DFT results

gaseous Ru(CO)(PMe3), name: carbonyl(trimethylphosphine)ruthenium by B2GP-PLYP-D3(BJ)//ωB97X-D3(BJ) (remark: not checked against measurements) → vertical detachment energy (VDE) of the anion 1.34 eV
Ta at the Σ3 (112)[1-10] symmetric tilt grain boundary (coherent twin) in bcc Mo, substituting for Mo, 8.22 solute atoms per nm² by r²SCAN + Landauer transport (remark: this method missed its lab check on pure metals' clean boundaries; the solute hardly binds there; the solute's site lies off the boundary plane; may not be converged) → segregation-induced change in GB specific resistance 0.243 fΩ m², ASR (area-specific resistance) 0.904 fΩ m², average electron reflection coefficient 52.0 %, ballistic Landauer conductance per unit area 0.5750 ×10¹⁵ S/m²
otherwise Cl-covered Si(001)-2×1, reaction Si4H10(g) → Si2H5* + Si2H5* (dissociative adsorption) at the two atoms of one dimer (bare Si and bare Si), 2.36 nm² cell by transition-state theory on r²SCAN+rVV10 (remark: this method missed its lab check on barriers; a lower path may exist) → log10[k(800 °C)/s⁻¹], starting from the adsorbed state 9.5, log10[k(1000 °C)/s⁻¹], starting from the adsorbed state 10.0
monoclinic HfO2 (P2_1/c, No. 14), vanadium-on-hafnium substitution, total spin moment of 2 μB in the -1 charge state and 3 μB in the -2 charge state by HISS (remark: the host also self-traps holes; such values missed their lab check) → luminescence band width at 0 K for capture of a hole by the defect with charge -2 0.56 eV
ZnHf2 (I4/mmm, No. 139), r2SCAN-relaxed structure by GGA-PBEsol → average carrier speed at the Fermi level 4.53 ×10⁵ m/s
In2O3 with an amorphous structure, In atom (neighbours O at 2.08, 2.16, 2.17, 2.21 and 2.26 Å; H at 1.98 Å; nearest metal In at 3.30 Å; 1.98 Å from the defect) at an O vacancy holding one H (charge +1; as H on metal; the missing O was bonded to 3 In; nearest metals In at 2.0 Å, In at 2.2 Å, In at 2.5 Å, In at 3.2 Å and In at 3.7 Å) by r²SCAN (remark: not checked against measurements; a learned potential made the glass; without the cell's charged background, about 0.2 eV higher per unit of positive charge; with the core hole its sign may differ) → initial-state contribution to the In 1s binding energy shift from the average over In atoms in the defect-free film -0.01 eV, In 1s binding energy shift without final-state effects, relative to the same atom in the absence of the defect 0.40 eV
t-phase ZrO2 (P42/nmc) doped with 3.12% Sc (cation-site basis) and 1.56% Cl (anion-site basis), zero pressure, one Zr31ScO63Cl SQS by LDA (remark: the same calculation in r2SCAN+rVV10 missed its lab check; functionals disagree widely) → mean static dielectric constant at fixed strain 47.5, minimum principal value of the static relative permittivity tensor at fixed strain 19.9, intermediate principal low-frequency dielectric constant at constant strain, ionic plus electronic 61.1, maximum principal static dielectric constant, strain-clamped 61.4
N(CH3)2 transfer from Al(N(CH3)2)3Cl* to the Al-terminated Al3Ta(110) surface to give Al(N(CH3)2)2Cl* and N(CH3)2* by rev-vdW-DF2 (remark: this method missed its lab check; the barrier may be too low, as DFT didn't follow the whole path) → forward activation barrier from the adsorbed reactant 0.30 eV
rs-MgO (16-f.u. supercell, 4 Mg replaced with Be), fully strained (001) epitaxial film on NbN, one quasi-random configuration, SG P1 by DD-PBE0 on r²SCAN+rVV10 geometries (remark: not checked against measurements; the rock-salt cell is far from its ideal form) → calculated electronic band gap 7.44 eV
Ne–Xe pair (neutral atoms, isolated), lowest state found, E(AB) − E(A) − E(B) by scalar-relativistic r²SCAN (remark: this method missed its lab check on noble gases' repulsion below 80 eV) → V(r = 0.2 Å) 9625.6 eV, V(r = 0.25 Å) 5933.8 eV, V(r = 0.3 Å) 3939.9 eV, V(r = 0.35 Å) 2752.0 eV, V(r = 0.4 Å) 1963.2 eV, V(r = 0.45 Å) 1420.8 eV
CH3CH2CH3 adsorbed on the Ni/Si termination of NiSi(111) by rev-vdW-DF2 (remark: this method missed its lab check) → adsorption energy (negative values indicate binding) -0.34 eV, formation energy ΔE_f with respect to gaseous CH4 and H2 0.99 eV
MgO (Fm-3m), in shear on (111) along [11-2], other stresses relaxed by GGA-PBEsol (remark: not checked against measurements; in r2SCAN an instability sets in before the peak) → engineering shear strain at peak shear stress 42 %
single ruthenium adatom on a bare InAs(110) surface by rev-vdW-DF2 (remark: the same calculation in r2SCAN+rVV10 missed its lab check on metal adatoms; the adatom is metastable, as it's lower once it enters or rearranges the surface; functionals disagree on its spin) → E_ads (vs. isolated atom, negative = bound) -3.478 eV
rutile (TiO2), aluminum-on-titanium substitution, charge +1, spin 1, about Cs symmetry, nucleus: Ti with 6 O at 1.84 to 2.15 Å, 2.15 Å from the atom with the most spin, mean of 2 alike by r²SCAN on HSE06 geometries → quadrupole coupling constant eQV_zz/h for titanium-47 -16.0 MHz, site spin magnetisation (Voronoi-cell integration) -0.022 electrons
elementary step *Al(acac)I → *Al(acac) + *I on the Al/Ni termination of NiAl(110), acac: acetylacetonate by rev-vdW-DF2 (remark: the saddle has no imaginary mode on a rigid slab; an earlier saddle may be higher) → breaking Al-I bond distance at the TS 3.81 Å, Bader charge on the adsorbate in the transition state (net) 0.45 e, ΔZPE‡ (forward) 0.00 eV
wurtzite GaN (P63mc), Si on N's site, net spin 1 μB at charge 0 and 0 μB at charge -1 by HISS (remark: from an extrapolated curve; such barriers missed their lab check, and real ones can be far lower) → hole capture barrier E_b (classical, CCD, initial charge state q = -1) 1.17 eV